Calculations on TiZrSrBaO₆ [No. 25] with SevenNet-0 (machine-learned potential) (remark: doubtful: the cell and its end members may not have kept one structure) yield an energy of mixing from BaSrTi2O6 and BaSrZr2O6 in the Pmm2 structure of 15.09 meV/atom.